At the DFT (PBEsol) level, Ra$_2$LaMoO$_6$ (Fm$\bar{3}$m, #225) shows an atomic volume of 16 Å³ per atom. According to r2SCAN meta-GGA, FeRh$_3$Al$_2$ (P4/mmm, #123) has a magnetization M of 0.7 μB/atom.